Simulation summary

ordered Mg₀.₅Zn₀.₅Sb (P2₁2₁2₁, no. 19) | r2SCAN+rVV10 | average volume per atom 26.0 Å3/atom
Ba₂FeSbS₅ (Pnma, no. 62) | derived from Berry phases for the Born charges (r2SCAN+rVV10) | ⟨Z*⟩(Sb) 3.56 e
BiInTe (Pnma) | HSE06 | computed bandgap 0.80 eV
Y2Zr2N3 (C2/m), (001) surface | r2SCAN | surface energy 1.80 J/m²